Calculated properties

compound, space group, system, theory, remark, result
Ge, Fd3̄m, "Li interstitial at the 30° Shockley partial dislocation, Burgers vector 1/6⟨112⟩, line along ⟨110⟩, glide plane (111), core structure: glide set, with its core atoms paired along the line, one defect per 16.1 Å of line", r²SCAN, -, shortest interatomic distance from Li in the bulk crystal (charge state +1) 2.54 Å; Löwdin atomic charge on Li in the bulk (q = +1) 0.75 e
extra Li atom in organosilicate glass (SiCOH) with one methyl group to each Si, -, "for q = +1, averaged over cells with only the lowest-energy site of each counted", r²SCAN, this method missed its lab check; the glass is a bond-switching model, d_NN of Li 1.98 Å
excess Li atom dissolved in porous OSG (SiCOH) at two methyl groups per three Si, -, "for q = 0, averaged over cells with only the lowest-energy site of each counted", r²SCAN, this method missed its lab check; the glass is a bond-switching model, d_NN of Li 2.05 Å
an extra Li atom in hydrogenated amorphous silicon carbonitride (SiCN:H) with 39% H, -, "charge 0, mean over cells' lowest sites", r²SCAN, this method missed its lab check; the glass is a bond-switching model; charge or spin leaves the guest in some cells, d_NN of Li 1.98 Å
amorphous In₂O₃ with one added Li atom, -, "for q = +1, averaged over cells with only the lowest-energy site of each counted", r²SCAN, this method missed its lab check; a learned potential made the glass, d_NN of Li 1.82 Å
amorphous Zn₂SiO₄ with one added Li atom, -, "for q = +1, averaged over cells with only the lowest-energy site of each counted", r²SCAN, this method missed its lab check; a learned potential made the glass, d_NN of Li 1.89 Å
amorphous La₂Si₂O₇ with one added Li atom, -, "for q = +1, averaged over cells with only the lowest-energy site of each counted", r²SCAN, this method missed its lab check; a learned potential made the glass, d_NN of Li 1.88 Å
amorphous WO₃ with one added Li atom, -, "for q = +1, averaged over cells with only the lowest-energy site of each counted", r²SCAN, this method missed its lab check; a learned potential made the glass, d_NN of Li 1.91 Å
"an extra Li atom in hydrogenated amorphous silicon, with 10% H", -, "charge +1, mean over cells' lowest sites", r²SCAN, this method missed its lab check; a learned potential made the glass, d_NN of Li 1.96 Å
Ti, P6₃/mmc, Li substituting for Ti at the I2 intrinsic stacking fault on (0001), r²SCAN, this method probably overstates the magnetism, "nearest-neighbour distance of Li at the site closest to the fault plane 2.931 Å; distance between Li and its closest neighboring atom, far from the fault 2.876 Å; V_rel (far from the fault) -1.7 Å^3"